DFT results

GGA-PBE gives the (001) face of marcasite-type chromium diantimonide (t_film = 7.9 Å) (remark: doubtful: it includes the strain energy of another functional's geometry) a surface energy per unit area of 0.69 J/m2.
GGA-PBEsol gives Sn5Mn6MgGe [P6mm, hexagonal] a cell volume per atom of 16.4 Å³ per atom.
PET-OMat-S (machine-learned potential) predicts that Fe3Ni [Fm-3m] has a Hill shear modulus of 61.21 GPa, a modulus of elasticity (Hill average) of 162.9 GPa, a Poisson's ratio νH in the Hill approximation of 0.331, an aggregate compressional wave velocity VP of 5.441 km s⁻¹, a vt (polycrystal) of 2.736 km s⁻¹ and a θD^el of 404.9 K.
DFT-LDA gives the (100) face of FeNiRbAs2 [I-4m2, tetragonal] (t_film = 5.7 Å) (remark: doubtful: it includes the strain energy of another functional's geometry) a surface energy per unit area of 1.15 J/m2.
PET-OMat-S (machine-learned potential) predicts that Ni3OsB4 [Pm, monoclinic] has an enthalpy of formation of -0.19 eV per atom.
GGA-PBE gives HfGeZr2O8 [P-42m, tetragonal] a mixing energy relative to HfZrO4 and GeZrO4 in the Pban structure of -37.06 meV per atom.
GGA-PBEsol gives a 2D form of ordered AlSe0.5S0.5 [R3m, rhombohedral] (1L nanosheet) a VBM depth below vacuum of 6.03 eV.
GGA-PBE gives zinc-blende Si0.5Ge0.5 (remark: doubtful: it includes the strain energy of another functional's geometry) an enthalpy of formation of 0.03 eV per atom.
PET-OMat-S (machine-learned potential) predicts that the (100) face of NiRuMo [C2/m, monoclinic] (t_film = 9.3 Å) has a surface energy per unit area of 2.37 J/m2.
PBE+D3 predicts that a (10-10)-oriented film of InSb (indium antimonide) (thickness of about 12 Å, with substitution of the outermost Sb by As) has a VBM depth below vacuum of 4.68 eV.
GGA-PBE gives Nb2Ta4N3 [Cm, monoclinic] a DOS within ~0.4 eV of EF of 0.378 states/eV per atom.
SevenNet-l3i5+D3(BJ) (machine-learned potential) gives the (11-20) face of ordered Mg0.5Zn0.5O [R-3m, rhombohedral] (t_film = 6.0 Å) a surface energy per unit area of 2.07 J/m2.
r²SCAN gives TiTa2N3 [I4/mmm] a DOS within ~0.2 eV of EF of 0.412 states/eV per atom.
r²SCAN gives Ag2ReCl6 [R-3, rhombohedral] a net magnetization of 0.33 μ_B/atom.
r2SCAN+D3(BJ) gives Sn5CdO6 [Pmm2, orthorhombic] a DOS within ~0.4 eV of EF of 0.111 states/eV per atom.
When SnS (Pnma) is measured, the ionisation energy is 4.71 eV (single crystal, 300 K, XPS). HSE06@PBE gives the (110) face of SnS (tin monosulfide) [Pnma, orthorhombic] (t_film = 5.6 Å) a VBM depth below vacuum of 5.47 eV.
GGA-PBE gives the (10-11) surface of Ni3S2 [R32] (12.0 Å film) (remark: doubtful: it includes the strain energy of another functional's geometry) a surface energy per unit area of 0.64 J/m2.
GGA-PBEsol predicts that the (110) face of NiPdFeMn [P4mm, tetragonal] (t_film = 5.7 Å) has an average distance from each atom to its closest neighbor of 2.468 Å, a separation of the film's two opposite outermost atomic planes of 4.161 Å and a shortest interatomic contact of 2.383 Å.
GGA-PBEsol predicts that a neutral Sb vacancy in Sr2SbCl [P3m1] (36-atom cell) has a mean radial displacement of the defect's first coordination shell (positive outward) of -0.056 Å and a maximum host-atom displacement Δr_max of 0.229 Å.
PET-OMAD-S (machine-learned potential) predicts that the neutral B_i defect in NiAs-type nickel(II) telluride [P63/mmc, hexagonal] (+0.5% biaxial (0001) strain, 32-atom supercell, Te-rich conditions) has an energy of formation of 2.68 eV.
GGA-PBEsol predicts that the (11-20) surface of FeCo [P-6m2] (4.8 Å film) (remark: doubtful) has an average distance from each atom to its closest neighbor of 2.306 Å, a separation of the film's two opposite outermost atomic planes of 3.489 Å and a shortest interatomic contact of 2.293 Å.
GGA-PBEsol predicts that Ta2C (tantalum hemicarbide) [P-31m, trigonal] has a compression modulus of 285 GPa.
vdW-DF-cx gives the (110) face of ordered Ge0.5Si0.5O2 [C2221, orthorhombic] (t_film = 10.2 Å) (remark: doubtful: a label or description may not fit the structure that was computed) a calculated bandgap of 3.83 eV.
As measured, NbSe2 (P63/mmc) has a = 3.44 Å and a density of 6.25 g/cm³. PBE+D3(BJ) gives NbSe2 (niobium diselenide) [P63/mmc, hexagonal] a lattice constant a of 3.423 Å, a length of lattice vector c of 12.57 Å, a crystal density of 6.532 g/cc, an average distance from each atom to its closest neighbor of 2.594 Å and an average interlayer distance d of 6.284 Å.
r²SCAN predicts that a neutral Zr vacancy in Hf2ZrMoPb2 [C2/m] (36-atom cell) has a DOS within ~0.4 eV of EF of 0.583 states/eV per atom.
DFT-LDA predicts that CdPbCs2Br6 [P4/mmm, tetragonal] has a calculated bandgap of 0.63 eV.
GGA-PBE gives Si5C3Sn2 [Cm] a crystal density of 4.190 g/cc, an average distance from each atom to its closest neighbor of 2.063 Å, a lattice constant a of 10.32 Å, a b lattice parameter of 3.076 Å, a length of lattice vector c of 10.94 Å and a conventional-cell β of 109.1 degrees.
PW91 gives Zr2Ag [I4/mmm] (remark: doubtful: it includes the strain energy of another functional's geometry) an enthalpy of formation of -0.11 eV per atom.
PBE+D3(BJ) gives a sheet of Hf3SSe2Te3 [Cm] (1 layer) an average distance from each atom to its closest neighbor of 2.694 Å, a distance between the outermost atomic planes of 3.425 Å, a lattice constant a of 3.791 Å and a b lattice parameter of 19.71 Å.
GGA-PBEsol predicts that the B_Si defect (site 2 of 2) in ordered Ge0.25Si0.75O2 [P-4, tetragonal] (1 out of 6) has a lattice constant a of 4.854 Å, a length of lattice vector c of 7.403 Å, an average distance from the dopant site to its 4 nearest neighbors of 1.461 Å and a relative change in volume per atom of -5.019 %.
GGA-PBE predicts that the neutral N_i defect in cubic tantalum carbide (32-atom host supercell) has a maximum host-atom displacement Δr_max of 0.255 Å.
GGA-PBE gives PbSbAsO6 [P312, trigonal] an enthalpy of formation of -1.35 eV per atom.